Computed values

| Formula | Symmetry | System | Method | Remark | Chlorine–boron distance for the 4 closest boron neighbors [angstrom] | k_stretch(Cl–B) for the 4 nearest B atoms [eV/Å²] |
|---|---|---|---|---|---|---|
| BN | F-43m | Cl_{N}, charge state +2 | PBEsol | from a small supercell, whose images affect the defect strongly | 1.85 | 6.6 |